{"formula": "tetragonal Cd1 Hg1 Se8 Si2 Tl4", "sg": "P-42m", "xc": "PBEsol", "me* [m₀]": 0.40}
{"formula": "Al2SeS", "sg": "P-6m2", "xc": "PBE0@PBE", "calculated direct gap Eg,dir [eV]": 3.784}
{"formula": "tetragonal Cl5 Lu2 Na2 Sb1", "sg": "I4/mmm", "case": "at 1 GPa", "xc": "optB88-vdW", "volume per atom [A^3/atom]": 26.7}
{"formula": "rhombohedral Co2 Mg1 Mn1", "sg": "R-3m", "xc": "PBEsol", "remark": "doubtful", "magnetic moment per atom [μ_B/atom]": 0.00}
{"formula": "tetragonal Pt1 Rh2 Zr3", "sg": "P4/mmm", "xc": "PBEsol", "ΔHf [eV atom⁻¹]": -0.80}
{"formula": "tetragonal Ba2 Bi2 F2 Ir1 Rh1", "sg": "P-4m2", "xc": "PET-MAD-S 1.6 (machine-learned potential)", "remark": "without LO-TO splitting", "highest-frequency Γ mode without LO–TO splitting [1/cm]": 237}
{"formula": "monoclinic Pb1 S6 Sn5", "sg": "C2/m", "xc": "PBEsol", "volume per atom [A^3/atom]": 23.9}
{"formula": "orthorhombic Mo1 N2 Ta1", "sg": "Pmma", "xc": "WC", "remark": "doubtful: it includes the strain energy of another functional's geometry", "ΔHf [eV atom⁻¹]": -1.07}